Computed values

We ran ωB97X-D3(BJ) on gaseous Rh(O)H2⁺ (triplet, rearranged, cation of: dihydridooxorhodium) and found that its d(Rh–O) is 1.645 Å and its closest Rh-H distance is 1.850 Å. We ran ωB97X-D3(BJ) on RhCl(CO)₂ + HCOOH → Rh(HCOO)(CO)₂ + HCl (gas-phase protonolysis) and found that its length of the new rhodium–oxygen bond in the first reaction product is 2.11 Å, its MBO of the newly formed Rh–O bond in product 1 is 0.84, its net atomic charge of Rh in the first product by Hirshfeld partitioning is 0.28 e, its H–Cl internuclear separation for the new bond in the second-listed product is 1.28 Å and its Mayer bond order (MBO) of the newly formed H–Cl bond in the second product is 0.99. We ran ωB97X-D3(BJ) on the transition state of the gas-phase ligand exchange Rh(acac)(cod) + Al(CH3)3 → Rh(CH3)(cod) + Al(acac)(CH3)2 (singlet path, step 2 of 2; acac: acetylacetonate, cod: 1,5-cyclooctadiene) and found that its Rh–O distance (bond broken in the reaction) is 2.09 Å, its Mayer bond order of the reaction's scissile Rh–O bond is 0.23, its Al–C distance (bond broken in the reaction) is 2.39 Å, its Mayer bond order of the reaction's scissile Al–C bond is 0.30, its Rh–C distance (bond formed in the reaction) is 2.10 Å and its Mayer bond order (MBO) of the Rh–C bond created during the reaction is 0.82. When the gas-phase ligand exchange Rh(acac)(cod) + SiH2Cl2 → Rh(cod)Cl + SiH2ClOC(CH3)(CHC(CH3)(O)) (acac: acetylacetonate, cod: 1,5-cyclooctadiene) is calculated with ωB97X-D3(BJ), the d(Rh-O) for the reacting bond of reactant 1 is 2.05 Å, the Mayer bond order of the reacting Rh-O bond in the first reactant is 0.70, the Rh partial charge in the first reactant (Hirshfeld scheme) is 0.34 e, the length of the reacting Si–Cl bond in the second reactant is 2.04 Å, the Mayer bond order in reactant 2 of the Si–Cl bond involved in the reaction is 1.18 and the Hirshfeld charge on Si in the second reactant is 0.35 e. We ran ωB97X-D3(BJ) on the transition state of the gas-phase protolysis Rh(C2H4)2(acac) + HCOOH → Rh(C2H4)2(HCOO) + Hacac (singlet path; Hacac: acetylacetone (enol), acac: acetylacetonate) and found that its Rh-O distance (breaking bond) is 2.10 Å, its order of the breaking rhodium-oxygen bond from Mayer analysis is 0.32, its H-O distance (breaking bond) is 1.20 Å, its order of the breaking hydrogen-oxygen bond from Mayer analysis is 0.54, its interatomic distance R(Rh-O) of the incipient bond is 2.11 Å and its Mayer bond order of the forming Rh-O bond is 0.31. When gaseous Rh(OH)3 (name: trihydroxorhodium) is calculated with ωB97X-D3(BJ), the Rh–O distance (center to ligand) is 1.823 Å and the bond angle ∠(O–Rh–O) is 120 deg. We ran ωB97X-D3(BJ) on the reactant complex of the gas-phase protolysis Rh(acac)(cod) + CH3OH → Rh(CH3O)(cod) + Hacac (singlet; Hacac: acetylacetone (enol), acac: acetylacetonate, cod: 1,5-cyclooctadiene) and found that its Rh–O distance (bond broken in the reaction) is 2.05 Å, its Mayer bond order of the reaction's scissile Rh–O bond is 0.66, its H–O distance (bond broken in the reaction) is 0.97 Å, its Mayer bond order of the reaction's scissile H–O bond is 0.94, its Rh–O distance (bond formed in the reaction) is 3.85 Å and its Mayer bond order (MBO) of the Rh–O bond created during the reaction is 0.00. When gaseous RhOCl⁺ (doublet, cation of: chlorooxorhodium) is calculated with ωB97X-D3(BJ) (remark: a ground state's spin is unsure), the d(Rh–O) is 1.616 Å, the d(Rh–Cl) is 2.136 Å and the chlorine–rhodium–oxygen angle is 132 deg. We ran PBE0-D3(BJ) on gaseous Rh(acac)(cod) (acac: acetylacetonato, cod: 1,5-cyclooctadiene) and found that its interatomic distance between the central rhodium atom and the oxygen atom of the ligand is 2.040 Å, its shortest Rh-C bond in the coordination sphere of the central atom is 2.087 Å, its d_max(Rh-C), center to ligand is 2.103 Å, its partial charge on the central Rh from IAO population analysis is 0.67 e and its q_Bader(Rh), central atom is 0.69 e. When gaseous Rh(dmae) (name: (2-dimethylaminoethoxo)rhodium) is calculated with ωB97X-D3(BJ) (remark: a ground state's spin is unsure), the d(Rh–O) is 1.953 Å, the d(Rh–N) is 2.125 Å and the nitrogen–rhodium–oxygen angle is 86 deg. We ran ωB97X-D3(BJ) on gaseous Rh(acac) (name: (acetylacetonato)rhodium) (remark: a ground state's spin is unsure) and found that its Rh–O distance (center to ligand) is 1.991 Å and its bond angle ∠(O–Rh–O) is 98 deg. We ran ωB97X-D3(BJ) on gaseous Rh(hfac)⁻ (doublet, anion of: (hexafluoroacetylacetonato)rhodium) and found that its Rh–O distance (center to ligand) is 2.035 Å and its bond angle ∠(O–Rh–O) is 104 deg. We ran ωB97X-D3(BJ) on gaseous Rh(acac)(CO)⁺ (doublet, cation of: (acetylacetonato)(carbonyl)rhodium) and found that its Rh–O distance (center to ligand) is 1.936 Å, its Rh–C distance (center to ligand) is 1.994 Å, its C-Rh-O bond angle (min.) is 88 deg, its ∠(C–Rh–O)_max is 177 deg and its bond angle ∠(O–Rh–O) is 95 deg. When gaseous Rh(acac)(C2H4)2 (acac: acetylacetonato) is calculated with PBE0-D3(BJ), the interatomic distance between the central rhodium atom and the oxygen atom of the ligand is 2.037 Å, the interatomic distance between the central rhodium atom and the carbon atom of the ligand is 2.101 Å, the partial charge on the central Rh from IAO population analysis is 0.70 e and the q_Bader(Rh), central atom is 0.72 e. We ran ωB97X-D3(BJ) on the gas-phase protolysis RhCl(PF3)2 + HCOOH → Rh(HCOO)(PF3)2 + HCl and found that its length of the new rhodium–oxygen bond in the first reaction product is 2.12 Å, its MBO of the newly formed Rh–O bond in product 1 is 0.87, its net atomic charge of Rh in the first product by Hirshfeld partitioning is 0.15 e, its H–Cl internuclear separation for the new bond in the second-listed product is 1.28 Å and its Mayer bond order (MBO) of the newly formed H–Cl bond in the second product is 0.99. When the transition state of the gas-phase protolysis Rh(acac)3 + CH3OH → Rh(CH3O)(acac)2 + Hacac (singlet path; Hacac: acetylacetone (enol), acac: acetylacetonate) is calculated with ωB97X-D3(BJ), the Rh-O distance (breaking bond) is 2.11 Å, the order of the breaking rhodium-oxygen bond from Mayer analysis is 0.26, the H-O distance (breaking bond) is 2.60 Å, the order of the breaking hydrogen-oxygen bond from Mayer analysis is 0.00, the interatomic distance R(Rh-O) of the incipient bond is 1.95 Å and the Mayer bond order of the forming Rh-O bond is 0.83.